DFT results

r2SCAN+rVV10 predicts that ZnGaAsS (No. 31) has an incompressibility of 76 GPa.
r2SCAN meta-GGA gives La3NiZn3 (No. 44) a calculated density of 6.52 g/cm^3, an energy above the convex hull of competing phases of 27 meV per atom, a cohesive energy of the solid of 3.30 eV per atom and a D(E_F) of 0.83 per eV per atom.
r2SCAN+DMFT at 600 K with a fixed double counting gives La3Ni2In7 (No. 65) a magnetic-ion share of the DMFT DOS at the gap edge where that share is smaller (0 if gapless or if a wide band sets the gap) of 0.00 %.
r2SCAN meta-GGA gives Fe8Co2Si (No. 12) a volume per atom of 11.5 Å³ per atom.
r2SCAN meta-GGA predicts that the (110) surface of Ti2CrRh (No. 123) has a work function Φ of 4.33 eV.
r2SCAN+rVV10 gives Bi2TeS2 (No. 166) a volume per atom of 28.9 Å³ per atom.
r2SCAN meta-GGA gives Fe3GaAl2 (No. 123) an incompressibility of 141 GPa.
r2SCAN meta-GGA gives the (10-12) surface of IrB3 (No. 194) a surface energy of 1.79 J m⁻².
r2SCAN meta-GGA gives zircon gadolinium vanadate a net magnetic moment μ of 0.00 Bohr magnetons per atom.
r2SCAN meta-GGA predicts that MnCoB3 (No. 63) has a site magnetic moment (max.) of 2.59 μB, a net magnetization of 0.00 T, an absolute DOS spin polarization at E_F of 0.00 % and a ferromagnetic stabilization energy relative to the lowest competing magnetic order of -94 meV per magnetic atom.
r2SCAN meta-GGA predicts that FeSi2 (Fm-3m) has a calculated density of 4.80 g/cm^3, an energy above the convex hull of competing phases of 205 meV per atom, a cohesive energy of the solid of 4.75 eV per atom and a D(E_F) of 0.76 per eV per atom. Experiment gives FeSi2 (Cmce) a density of 4.74 g/cm³.
HSE06 hybrid DFT predicts that Na2UO4 (sodium monouranate) (No. 56) has a calculated E_g^dir of 4.03 eV and a calculated band-gap energy (incl. SOC) of 3.37 eV.
r2SCAN meta-GGA gives BaSrAuN (No. 63) a calculated density of 7.10 g/cm^3, an energy above the convex hull of competing phases of -5 meV per atom and a cohesive energy of the solid of 3.76 eV per atom.
r2SCAN meta-GGA predicts that CuCrZrSe4 (No. 91) has a volume per atom of 21.9 Å³ per atom.
r2SCAN meta-GGA gives the (101) surface of Ag2CdSiSe3S (No. 1) (remark: perhaps lowered by a distortion) a surface energy of 0.37 J m⁻².
r2SCAN+rVV10 gives the (001) surface of AgIn2SbTe2 (No. 119) a surface energy of 0.30 J m⁻².